Q: What does a photovoltaic cell's simulation (drift-diffusion, with HSE06's gap and AMSET on r2SCAN's bands) give for monoclinic CdZn2TeSe2 (space group Cc)?
A: The power conversion efficiency under lamp illumination is 25.1 %, the PV cell fill factor in lamplight is 80 %, the short-circuit photocurrent normalised to incident optical power from the lamp is 324 mA/W and the open-circuit voltage under lamp illumination is 0.97 V.

Q: What does r2SCAN+U give for monoclinic NiFeHTeO6 (space group P21)?
A: The G-modulus is 86 GPa and the E is 219 GPa.